At the a mean-field microkinetic model on optB88-vdW//rev-vdW-DF2 (worse than guessing on published processes) level, thermal ALD of Ir on Ir(111) from Ir(C2H4)2Cp, then NH3 (doses: 10 Pa for 2 s then 100 Pa for 10 s, with 5 s purges) (remark: this model missed its lab check; the model has no sink for the precursor's carbon, so any that stays limits growth; no growth of Ir, with solid C favoured; that may be false, as this functional puts deposition too far uphill) shows a net growth per cycle (GPC) of Ir at 100 °C of 0.00 atoms/nm², a net growth per cycle (GPC) of Ir at 200 °C of 0.00 atoms/nm² and a net growth per cycle (GPC) of Ir at 300 °C of 0.00 atoms/nm².